According to r2SCAN ΔSCF on r2SCAN+rVV10 geometries, an N atom (in C6H20HfLaN3O2; bonded to 2 C and Hf; one of 2 alike) of the adsorbed product of the step La-O-H* + Hf(NMe2)4 → La-O-Hf(NMe2)3* + HNMe2 (earlier: LaCp3 binds at O-H and loses Cp as CpH, then H2O replaces the grafted group's Cp with OH, releasing CpH (twice)) on hydroxylated α-cristobalite SiO2(101) (single silanols, 4.9 OH/nm²) (surface coverage 0.61 nm⁻²) (remark: not checked against measurements; the product may have lower forms) has a ΔBE_initial(N 1s) relative to N bound to 2 C and Hf in gas-phase TDMAHf of 0.78 eV. According to r2SCAN-D4/SMD//B3LYP-D4, the aqueous cleavage of the Si-O bond of Si(OSi(OH)3)F2-OSi(OH)3 (a cluster model of SiO2) by HF (3 further explicit waters, etchant at 1 mol/L, associative path) (remark: this method missed its lab check) has a reactant-complex free energy at 25 °C, referenced to the free reactants of 1.4 kJ/mol, a ΔG_TS1 referenced to the separate reactants (Si–F bond making and H transfer, T = 25 °C) of 28.2 kJ/mol, a ΔG of the first intermediate (adduct) vs. separated reactants at 25 °C of 4.5 kJ/mol, a Gibbs free energy of the second intermediate (adduct) relative to the separated reactants at 25 °C of 17.5 kJ/mol, a Gibbs energy ΔG of the Si–O bond-breaking transition state TS3 at 25 °C referenced to infinitely separated reactants of 25.1 kJ/mol and a G_rel of the product complex (25 °C, reference: infinitely separated reactants) of 14.4 kJ/mol. At the rev-vdW-DF2 level, one H atom in Ir(111) (substitutional site, top surface layer) (H sits at the side of the vacancy, whose formation is included) shows a height of H relative to the top atomic plane of the clean surface of 0.90 Å, an off-center displacement of H of 1.91 Å, a minimum H–Ir interatomic distance of 1.80 Å, a Bader charge on H of -0.12 e and a Δr_max (host atoms) of 0.05 Å. According to DD-r2SCAN, Au on Si's site next to In on Si's site in diamond cubic Si in Fd-3m (net spin 2 μB at charge 0 and 1 μB at charge -1) (remark: the spin is unsure) has a generalised configuration coordinate offset ΔQ between the 0 and -1 charge states of 2.31 amu^½ Å and a largest atomic displacement between the 0 and -1 charge states of 0.12 Å. According to r2SCAN-D4//ωB97X-D3(BJ), the product complex of the gas-phase protolysis RuCp2 + HCOOH → Ru(HCOO)Cp + CpH (multiplicity = 1) (remark: not checked against measurements) has a ΔH(298 K) relative to separated reactants of 70.5 kJ/mol. According to DFT-r2SCAN, an O atom (neighbours Zn at 1.96 Å (which has 4 O), Zn at 2.02 Å (4 O), In at 2.15 Å (5 O), In at 2.20 Å (5 O)) in amorphous In-Ga-Zn-O (In:Ga:Zn = 2:3:1) (melt-quench model no. 1, without defects) (remark: not checked against measurements; a learned potential made the glass) has an O 1s BE shift (initial state only) vs. mean O BE of the defect-free film of 0.33 eV. At the RPBE//rev-vdW-DF2 level, the Si-terminated C49-TiSi2(021) slab (cell edges a < c < b) with adsorbed SiI2CH3 (remark: the same calculation in rev-vdW-DF2 missed its lab check) shows a formation energy with CH4(g), SiH4(g), HI(g) and H2(g) as reference species of -1.10 eV. According to DFT-r2SCAN, an O atom (neighbours In at 2.07 Å (which has 6 O), In at 2.10 Å (6 O), In at 2.10 Å (5 O); 2.62 Å from the defect) at interstitial H (charge -1; as H on metal; nearest metals In at 1.8 Å, In at 2.1 Å, In at 3.1 Å, In at 3.5 Å and In at 3.7 Å) in a-InGaO (In:Ga = 3:1) (remark: not checked against measurements; a learned potential made the glass; usually not the lowest form at this charge; without the cell's charged background, about 0.2 eV higher per unit of positive charge; with the core hole its sign may differ) has an O 1s BE shift (initial state only) vs. mean O BE of the defect-free film of -0.71 eV and an initial-state O 1s core-level binding energy shift relative to the same atom in the defect-free structure of -1.06 eV. At the r2SCAN+rVV10//rev-vdW-DF2 level, the reaction SiSiSi* → Si2* + Si* on Rh(211) (remark: not checked against measurements; an adsorbate's atoms are at most weakly bonded to each other; the slab's lower magnetic state isn't used) shows a surface reaction energy ΔE, each adsorbate in its own cell of -0.28 eV. According to ωB97M(2)//PBE0-D3(BJ), the gas-phase reaction Mg(Me-amd)2 + H2O → Mg(OH)(Me-amd) + HMe-amd (Me-amd: N,N'-dimethylacetamidinato) (remark: not checked against measurements) has an enthalpy of reaction at 298 K of 50.2 kJ/mol. According to PBEsol ΔSCF on r2SCAN+rVV10 geometries, a Br atom (in Br2Si; bonded to Si) of reacted SiBr4 (split into Br2Si (on O and Ru) and 2 × Br (on Ru)) on Ru(0001) with one hcp-bound O atom per four top-layer Ru atoms (2×2 periodicity) (surface coverage 0.99 nm⁻²) (remark: not checked against measurements; other products may be lower) has a BE(Br 3d5/2) + Φ(adsorbate-free surface) − BE(Br 3d5/2, Br bonded to Si in SiBr4 gas) of -2.39 eV. According to ωB97M-V//ωB97X-D3(BJ), the gas-phase dissociation YCl2(SMe)⁻ → YCl(SMe)⁻ + Cl (remark: not checked against measurements) has a dissociation energy D_0 of 5.34 eV. At the CCSD(T)//ωB97X-D3(BJ) level, I⁻ formation from gaseous ZrClI by electron-induced ion-pair dissociation, leaving ZrCl⁺ (remark: not checked against measurements) shows a thermochemical reaction threshold ΔE(0 K) of 7.51 eV. At the ωB97X-D3(BJ) level, gaseous HfCp(NMe2) (name: (cyclopentadienyl)(dimethylamido)hafnium) shows a shortest distance from the central hafnium atom to a ligand carbon atom of 2.531 Å, a longest Hf–C distance from the central atom to a ligand of 2.563 Å, a Hf–N separation of 2.039 Å and a Cp(centroid)–Hf–N angle of 178 degrees. According to harmonic transition-state theory on RPBE//rev-vdW-DF2, *AlH2 + *CoCl2 → *AlH2Cl + *CoCl on the mixed Al/Co-terminated CoAl(110) surface (remark: the program warned about an electronic state; the saddle is only one stage's, and another may be higher; DFT didn't follow the whole path) has a base-10 logarithm of the per-site reverse rate constant in s⁻¹ at 300 °C and unit coverages of -1.9. According to transition-state theory on HSE06-D3(BJ)//r2SCAN+rVV10, the reaction CH3* + H* → CH4(g) (recombinative desorption) at two neighbouring top atoms (Ga-CH3 and Ga-H) on otherwise H-covered Al0.25Ga0.75N(0001) (H on three top atoms in four, 1.04 nm² cell) (remark: r2SCAN+rVV10 missed its lab check on barriers; one random arrangement of the alloy) has a log k (base 10, s⁻¹), 700 °C of -0.3, a log k (base 10, s⁻¹), 900 °C of 2.0 and a log k (base 10, s⁻¹), 1100 °C of 3.6. According to PBE0-D3(BJ)//ωB97X-D3(BJ), the gas-phase dissociation SnCl4(NCMe) → SnCl4 + MeCN (NCMe: acetonitrile) (remark: not checked against measurements) has a BDE at 0 K of 0.29 eV. According to rev-vdW-DF2, one boron atom incorporated on the nickel sublattice of NiAl at 4.2 Å below the Al/Ni-terminated (110) face (remark: this method missed its lab check on pure metals) has a ΔE for host + BH3(g) → host with B replacing one Ni + 3/2 H2(g) + Ni(s, ferromagnetic) of 1.70 eV. According to scalar-relativistic MP2, the O–Si pair (neutral atoms, isolated) (lowest-energy state found, with respect to the isolated atoms) (remark: not checked against measurements) has a V(r = 0.1 Å) of 8486.1 eV, a V(r = 0.125 Å) of 5960.3 eV, a V(r = 0.15 Å) of 4409.3 eV, a V(r = 0.2 Å) of 2665.8 eV, a V(r = 0.25 Å) of 1722.1 eV and a V(r = 0.3 Å) of 1148.5 eV. At the r2SCAN-D4//ωB97X-D3(BJ) level, the gas-phase dissociative electron attachment e⁻ + Te(OMe) → Te⁻ + OCH3 (remark: not checked against measurements) shows a thermochemical reaction threshold ΔE(0 K) of 0.09 eV. According to PBE0-D3(BJ)/SMD//B3LYP-D4, Si–O scission in Si(OH)2F-OH by HF2⁻(aq) (3 added explicit waters, c(etchant) = 1 mol/L, along the associative path) (remark: this method missed its lab check) has a G_rel of the product complex (25 °C, reference: infinitely separated reactants) of -9.7 kJ/mol. According to rev-vdW-DF2, the elementary step Al(CH3CH(CH2)CH3)3I* + TiI3* → Al(CH3CH(CH2)CH3)2I* + Ti(CH3CH(CH2)CH3)I3* on the Al termination of Al3Ti(110) (remark: this method puts whole depositions too far uphill) has a surface reaction energy ΔE, each adsorbate in its own cell of -0.28 eV. According to r2SCAN+rVV10, a bilayer of α-In2Se3-type In2S3 (fourfold side up) on α-In2Se3-type In2S3 (fourfold side down) in AbBcA BcAaB stacking (site order: bottom to top, uppercase = anion) (remark: not checked against measurements) has a vertical distance between the nearest atomic planes of adjacent layers of 2.968 Å, a rigid-layer shear (C) mode frequency of 15.3 cm⁻¹ and an interlayer breathing mode of rigid layers of 24.7 cm⁻¹. According to rev-vdW-DF2, Mo(111) with adsorbed Mo(CO)2(NO) has a length of the Mo–N bond in the adsorbed state of 2.11 Å and a length of the N–O bond in the adsorbed state of 1.45 Å.